Computed values

DFT (r2SCAN) gives Y3ScO6 (space group Cmc21) an isochoric specific heat at 298 K of 0.487 J/(g K).
r2SCAN+U predicts that Gd5V2O12 (space group C2) has an isochoric specific heat at 298 K of 0.346 J/(g K).
DFT (r2SCAN) gives KY3F10 (space group Fm-3m) an isochoric specific heat at 298 K of 0.612 J/(g K).
r2SCAN+U gives MnVP2O7 (space group C2) an isochoric specific heat at 298 K of 0.646 J/(g K).
DFT (r2SCAN) gives wurtsalt ZnZrN2 (space group P3m1) an isochoric specific heat at 298 K of 0.421 J/(g K).
DFT (r2SCAN) predicts that Ba4AgSb3O12 (space group Im-3m) has an isochoric specific heat at 298 K of 0.343 J/(g K).
DFT (r2SCAN) predicts that SrTi(BO3)2 (space group R-3) has an isochoric specific heat at 298 K of 0.630 J/(g K).
DFT (r2SCAN) predicts that BaNd2O4 (space group Pnma) has an isochoric specific heat at 298 K of 0.310 J/(g K).
r2SCAN+rVV10 predicts that Sr6TeSe5 (space group C2/m) has an isochoric specific heat at 298 K of 0.278 J/(g K).
DFT (r2SCAN) gives Na2Pd3O4 (space group Immm) an isochoric specific heat at 298 K of 0.423 J/(g K).
DFT (r2SCAN) gives Y3SbO3 (space group C2/m) an isochoric specific heat at 298 K of 0.345 J/(g K).
r2SCAN+rVV10 predicts that ordered Mg0.125Cd0.875Te (space group F-43m) has an isochoric specific heat at 298 K of 0.212 J/(g K).
r2SCAN+rVV10 predicts that Ca2PI (space group R-3m) has an isochoric specific heat at 298 K of 0.394 J/(g K).
r2SCAN+rVV10 predicts that CuPdF4 (space group P21/c) has an isochoric specific heat at 298 K of 0.511 J/(g K).
DFT (r2SCAN) gives chalcopyrite MgSiN2 (space group I-42d) an isochoric specific heat at 298 K of 0.748 J/(g K).
DFT (r2SCAN) predicts that CaZnOS (space group Cmc21) has an isochoric specific heat at 298 K of 0.562 J/(g K).
r2SCAN+rVV10 predicts that TlSmTe2 (space group R-3m) has an isochoric specific heat at 298 K of 0.161 J/(g K).
r2SCAN+rVV10 gives Sr4Bi2O (space group I4mm) an isochoric specific heat at 298 K of 0.214 J/(g K).
r2SCAN+rVV10 gives Ba2InTiS5 (space group Cmc21) an isochoric specific heat at 298 K of 0.348 J/(g K).
r2SCAN+rVV10 predicts that Ga2S3 (space group I41md) has an isochoric specific heat at 298 K of 0.468 J/(g K).
DFT (r2SCAN) gives Sr2BiIn3O8 (space group R3m) an isochoric specific heat at 298 K of 0.341 J/(g K).
r2SCAN+rVV10 predicts that CsRbWS4 (space group P21/m) has an isochoric specific heat at 298 K of 0.301 J/(g K).
DFT (r2SCAN) predicts that CaSeO3 (space group Pnma) has an isochoric specific heat at 298 K of 0.582 J/(g K).
DFT (r2SCAN) gives Na2PdCl4 (space group P4/ncc) an isochoric specific heat at 298 K of 0.557 J/(g K).